Simulation summary

- Sb substituting for Si at the Σ3 (112)[1-10] symmetric tilt grain boundary in fluorite CoSi2, one solute atom per 1.04 nm²: PBEsol (remark: not checked against measurements; the fracture surfaces are metastable) Rice-Wang strengthening energy per solute atom (positive = strengthening, negative = embrittling), solute in its most stable site on either fracture surface -1.57 eV
- MoSi2 (C11b), (112)[1-10] symmetric tilt GB, Zn on Mo site, one solute per 0.82 nm² of boundary area: r2SCAN (remark: not checked against measurements) Rice-Wang strengthening energy per solute atom (positive = strengthening, negative = embrittling), solute in its most stable site on either fracture surface -2.37 eV, change in ideal work of separation per area, solute in its most stable free-surface site on either side -0.46 J/m², E_seg^FS (substitutional in bulk MoSi2 → lowest-energy site on either fracture surface, negative = bound) -3.45 eV
- Si substituting for Ni at the coincidence interface of NiAl(110) with Si-terminated 3C-SiC(111), one solute per 1.16 nm² of interface, lattice-matched at 10:14 surface cells with a 10.9° twist, mismatch strain of 1.4% and -0.6% taken up by SiC: r2SCAN (remark: this method missed its lab check; an idealized interface, with no sites tried inside the SiC) Rice-Wang embrittlement energy per solute atom, signed negative for embrittlers and positive for cohesion enhancers, solute ending up on the NiAl fracture surface -0.41 eV, solute-induced change in the work of separation per unit area, with the solute left on the NiAl fracture surface -0.06 J/m²
- Bi segregated at the Σ5 (310)[001] symmetric tilt grain boundary in fcc Cu, one solute per 0.81 nm² of boundary area: r2SCAN (remark: only its sign was checked against measurements) Rice-Wang strengthening energy per solute atom (positive = strengthening, negative = embrittling), solute in its most stable site on either fracture surface -1.71 eV, change in ideal work of separation per area, solute in its most stable free-surface site on either side -0.34 J/m²
- Cl substituting for Ru at the metastable form of the coincidence interface of RuAl(110) with O-terminated α-quartz SiO2(0001), one solute per 1.26 nm² of interface, lattice-matched at 10:6 surface cells with a 0° twist, mismatch strain of 1.1% and -1% taken up by SiO2: r2SCAN (remark: this method missed its lab check; an idealized interface, with no sites tried inside the SiO2; the partner has distorted; the clean interface may be only metastable; a lower, rearranged form isn't counted; the host has moments that may be an artifact; the interface was relaxed in a higher electronic state; the conductor would break within itself first; the fracture surfaces are metastable; the bare oxygen-rich face may have a lower form) Rice-Wang embrittlement energy per solute atom, signed negative for embrittlers and positive for cohesion enhancers, solute ending up on the RuAl fracture surface -0.75 eV, solute-induced change in the work of separation per unit area, with the solute left on the RuAl fracture surface -0.10 J/m²
- nitrogen at the Σ7 (21-30)[0001] symmetric tilt grain boundary in hcp ruthenium, one solute per 0.61 nm² of boundary area: RPBE (remark: only its sign in r2SCAN was checked against measurements; a lower, rearranged form isn't counted; the host has moments that may be an artifact) Rice-Wang ΔW_sep per solute, no solute migration to a better surface site after cleavage (< 0 embrittling) -0.80 eV
- Si-for-Al substitution at the coincidence-site-lattice interface of NiAl(110) with O-terminated α-quartz SiO2(0001), one solute per 1.74 nm² of interface, lattice-matched at 15:8 surface cells with a 30° twist, mismatch strain of 2.9% and 0.8% taken up by SiO2: PBEsol (remark: the same calculation in r2SCAN missed its lab check; an idealized interface, with no sites tried inside the SiO2; the partner has distorted; the conductor would break within itself first; the fracture surfaces are metastable; the bare oxygen-rich face may have a lower form) Rice-Wang embrittlement energy per solute atom, signed negative for embrittlers and positive for cohesion enhancers, solute ending up on the NiAl fracture surface 0.09 eV
- nickel solute at the Σ11[1-10](113) symmetrical tilt grain boundary in face-centered cubic rhodium, one solute per 0.84 nm² of boundary area: RPBE (remark: only its sign in r2SCAN was checked against measurements) Rice-Wang strengthening energy per solute atom (positive = strengthening, negative = embrittling), solute in its most stable site on either fracture surface -0.16 eV
- Al substituting for Mo at the coincidence interface of tetragonal MoSi2(110) with Ti-terminated TiN(111), one solute atom per 0.71 nm², matched at 4:9 surface cells, rotated by 0.1°, TiN strained by 0.9% and 0.6%: RPBE (remark: the same calculation in r2SCAN missed its lab check; an idealized interface, with no sites tried inside the TiN; the conductor would break within itself first) Rice-Wang embrittlement energy per solute atom, signed negative for embrittlers and positive for cohesion enhancers, solute ending up on the MoSi2 fracture surface -0.95 eV
- W at the Σ3 (112)[1-10] symmetric tilt grain boundary in bcc Mo, one solute atom per 0.73 nm²: r2SCAN (remark: only its sign was checked against measurements) Rice-Wang strengthening energy per solute atom (positive = strengthening, negative = embrittling), solute in its most stable site on either fracture surface 0.00 eV, change in ideal work of separation per area, solute in its most stable free-surface site on either side 0.00 J/m²
- silicon substituted for nickel at the coincidence-site-lattice (CSL) interface of NiAl(110) and Ru(0001), one impurity atom per 0.93 nm², near-coincidence match of 8:15 surface cells, in-plane rotation 30°, misfit accommodated by straining the ruthenium -0.2% and -2.2%: PBEsol (remark: the same calculation in r2SCAN missed its lab check; an idealized interface, with no sites tried inside the Ru; the conductor would break within itself first) Rice-Wang embrittlement energy per solute atom, signed negative for embrittlers and positive for cohesion enhancers, solute ending up on the NiAl fracture surface 0.58 eV
- O solute at the Ru(0001)∥BLG coincidence-lattice interface, one solute in every 0.82 nm², 13:16 surface cells coincident, 13.9° twist, graphene lattice strained by -1% and -1%: rev-vdW-DF2 (remark: the same calculation in r2SCAN missed its lab check; an idealized interface, with no sites tried inside the graphene) Rice-Wang strengthening energy η per solute atom (η < 0 for embrittlement, solute on the graphene side after separation) 2.74 eV
- Mn substituting for Ti at the (011) twin boundary in C54 TiSi2, one solute atom per 1.13 nm², with a the shortest axis and c the longest: r2SCAN (remark: not checked against measurements) Rice-Wang strengthening energy per solute atom (positive = strengthening, negative = embrittling), solute in its most stable site on either fracture surface -0.89 eV, change in ideal work of separation per area, solute in its most stable free-surface site on either side -0.13 J/m², E_seg^FS (substitutional in bulk TiSi2 → lowest-energy site on either fracture surface, negative = bound) -0.85 eV
- Ti-for-Si substitution at the Si-terminated CoSi2(111)/Ta-terminated TaN(0001) (WC-type) CSL interface, one solute per 0.86 nm² of interface, lattice-matched at 7:12 surface cells with a 10.9° twist, mismatch strain of -2.2% and -2.2% taken up by TaN: PBEsol (remark: the same calculation in r2SCAN missed its lab check; an idealized interface, with no sites tried inside the TaN; the conductor would break within itself first) Rice-Wang embrittlement energy per solute atom, signed negative for embrittlers and positive for cohesion enhancers, solute ending up on the TaN fracture surface 3.29 eV
- interstitial O at the coincidence interface of tetragonal MoSi2(110) with two sheets of graphene, one solute in every 0.71 nm², 4:13 surface cells coincident, 13.9° twist, graphene lattice strained by 2.1% and 1.8%: rev-vdW-DF2 (remark: the same calculation in r2SCAN missed its lab check; an idealized interface, with no sites tried inside the graphene) Rice-Wang embrittlement energy per solute atom, signed negative for embrittlers and positive for cohesion enhancers, solute ending up on the MoSi2 fracture surface -0.30 eV
- interstitial N at the coincidence interface of tetragonal MoSi2(110) with Si-terminated 3C-SiC(111), one solute atom per 0.71 nm², matched at 4:9 surface cells, rotated by 0.1°, SiC strained by -2% and -2.3%: r2SCAN (remark: this method missed its lab check; an idealized interface, with no sites tried inside the SiC; includes a transfer of charge that parted faces wouldn't have) Rice-Wang embrittlement energy per solute atom, signed negative for embrittlers and positive for cohesion enhancers, solute ending up on the SiC fracture surface 0.32 eV, solute-induced change in the work of separation per unit area, with the solute left on the SiC fracture surface 0.07 J/m²
- Mg substituting for Ni at the (110) twin boundary in MnP-type NiSi, one solute atom per 0.68 nm²: r2SCAN (remark: not checked against measurements; the fracture surfaces are metastable) Rice-Wang ΔW_sep per solute, no solute migration to a better surface site after cleavage (< 0 embrittling) -2.10 eV, Δ(2γ_int), solute left at its as-cleaved site -0.49 J/m², solute segregation energy to the free surface of NiSi, substitutional bulk reference, no migration to another surface site after cleavage (negative favours segregation) -2.97 eV
- S substituting for Si at the coincidence interface of Si-terminated CoSi2(111) with Si-terminated 3C-SiC(111), one solute atom per 1.10 nm², matched at 9:13 surface cells, rotated by 13.9°, SiC strained by 1.5% and 1.5%: r2SCAN (remark: this method missed its lab check; an idealized interface, with no sites tried inside the SiC) Rice-Wang embrittlement energy per solute atom, signed negative for embrittlers and positive for cohesion enhancers, solute ending up on the CoSi2 fracture surface -0.82 eV, solute-induced change in the work of separation per unit area, with the solute left on the CoSi2 fracture surface -0.12 J/m²
- interstitial C at the Σ3 (112)[1-10] symmetric tilt grain boundary in L12 Al3Sc, one solute atom per 1.64 nm²: r2SCAN (remark: not checked against measurements; the host has moments that may be an artifact; the cut leaves faces that lie above the crystal's plain ones) Rice-Wang strengthening energy per solute atom (positive = strengthening, negative = embrittling), solute in its most stable site on either fracture surface -0.28 eV, change in ideal work of separation per area, solute in its most stable free-surface site on either side -0.03 J/m², FS segregation energy of the solute from an interstitial site in bulk Al3Sc, minimum-energy site on either fracture surface (negative = bound) -1.07 eV
- Cl segregated at the Σ5 (310)[001] symmetric tilt grain boundary in fcc Ir, one solute per 0.94 nm² of boundary area: r2SCAN (remark: only its sign was checked against measurements) Rice-Wang strengthening energy per solute atom (positive = strengthening, negative = embrittling), solute in its most stable site on either fracture surface -4.83 eV, change in ideal work of separation per area, solute in its most stable free-surface site on either side -0.83 J/m²
- oxygen at the coincidence-lattice interface of copper (111) with the nitrogen-terminated (111) face of TiN, one solute per 0.66 nm² of interface, lattice-matched at 4:3 surface cells with a 30° twist, mismatch strain of -2.4% and -2.4% taken up by TiN: r2SCAN (remark: this method missed its lab check; an idealized interface, with no sites tried inside the TiN) Rice-Wang embrittlement energy per solute atom, signed negative for embrittlers and positive for cohesion enhancers, solute ending up on the TiN fracture surface -0.38 eV, solute-induced change in the work of separation per unit area, with the solute left on the TiN fracture surface -0.09 J/m²
- Cl occupying Al sites at the coincidence-lattice interface of Al3Sc(111) against Ti-terminated TiN(111), one solute per 0.87 nm² of interface, lattice-matched at 1:4 surface cells with a 0° twist, mismatch strain of -3.4% and -3.4% taken up by TiN: PBEsol (remark: the same calculation in r2SCAN missed its lab check; an idealized interface, with no sites tried inside the TiN; the conductor would break within itself first) Rice-Wang embrittlement energy per solute atom, signed negative for embrittlers and positive for cohesion enhancers, solute ending up on the TiN fracture surface -3.18 eV
- Cu at the coincidence boundary between Ru (0001) and 3C-SiC (111) terminated by Si, one solute per 0.76 nm² of interface, lattice-matched at 4:3 surface cells with a 30° twist, mismatch strain of 1.4% and 1.4% taken up by SiC: PBEsol (remark: the same calculation in r2SCAN missed its lab check; an idealized interface, with no sites tried inside the SiC; includes a transfer of charge that parted faces wouldn't have) Rice-Wang embrittlement energy per solute atom, signed negative for embrittlers and positive for cohesion enhancers, solute ending up on the SiC fracture surface -0.06 eV
- P-for-Sc substitution at the coincidence-site-lattice interface of Al3Sc(111) with O-terminated α-quartz SiO2(0001), one solute per 0.87 nm² of interface, lattice-matched at 3:4 surface cells with a 30° twist, mismatch strain of 1.7% and 1.7% taken up by SiO2: r2SCAN (remark: this method missed its lab check; an idealized interface, with no sites tried inside the SiO2; the partner has distorted; a lower structure may exist; the conductor would break within itself first; the fracture surfaces are metastable; the bare oxygen-rich face may have a lower form) Rice-Wang embrittlement energy per solute atom, signed negative for embrittlers and positive for cohesion enhancers, solute ending up on the Al3Sc fracture surface -0.14 eV, solute-induced change in the work of separation per unit area, with the solute left on the Al3Sc fracture surface -0.03 J/m²